[LDA] La2O3 (Pbcn) (remark: doubtful: it includes the strain energy of another functional's geometry): structural energy difference relative to the Ia-3 form = 52.92 meV/atom
[PW91] Sc5In2N7 (C2/m), -2.25% biaxial strain in the (001) plane, other dimensions held (remark: doubtful): hole eff. mass (directional harmonic avg.) = 0.486 mₑ